Calculated properties

Within harmonic transition-state theory on rev-vdW-DF2, the ring opening of adsorbed cyclo[CH2CHCHCHCHCH] to adsorbed CH2CHCHCHCHCH on Cu(111) (remark: this method missed its lab check on barriers) is found to have a log10 of the forward rate constant in s⁻¹ (200 °C) of -4.8, a log10 of the forward rate constant in s⁻¹ (300 °C) of -1.7, a log10 of the forward rate constant in s⁻¹ (400 °C) of 0.5 and a log10 of the backward rate constant in s⁻¹ (300 °C) of 4.3.

Within RPBE, Si diffusion along the Σ5 (310)[001] symmetric tilt grain boundary in bcc Mo (remark: the same calculation in r2SCAN missed its lab check) is found to have an activation energy including any defect formation (along [001]) of 1.99 eV, an activation energy including any defect formation (along [1-30]) of 1.99 eV, an activation energy in the easiest direction minus the bulk's of -1.79 eV and an activation energy in the easiest direction minus the bulk's, plus the segregation energy of -2.32 eV.

Within rev-vdW-DF2, the reaction CH2C(CH2)NH* → CH2C(CH2)N* + H* on Al-terminated θ-CuAl2(001) (remark: not checked against measurements; the surface itself rearranges) is found to have a reaction energy (each species adsorbed separately) of -0.04 eV.

Within r2SCAN with HSE06 band edges, the Ni_{Al} defect in YAl3N4 in Cm (an ordered alloy, on the 2a site with 4 N neighbours at a mean 1.96 Å) (remark: less sure for a partly filled d or f shell; the host's gap may be too narrow; this method missed its lab check) is found to have a transition level above valence band (+3/0) of 0.74 eV, a transition level below conduction band (+3/0) of 2.97 eV, a transition level above valence band (0/-1) of 1.52 eV, a transition level below conduction band (0/-1) of 2.19 eV, a transition level above valence band (-1/-2) of 2.79 eV and a transition level below conduction band (-1/-2) of 0.92 eV.